Calculated properties

Crystal; Symmetry; Case; Functional; Remark; Specific surface energy [J m⁻²]
(10-10) Zn6Pd3La2 surface; P-62m, #189; 13.2 Å thick; HISS; doubtful: it includes the strain energy of another functional's geometry; 1.08
(11-20) InSbSnS surface; R3m, #160; 9.5 Å thick; DFT (PBEsol); -; 0.30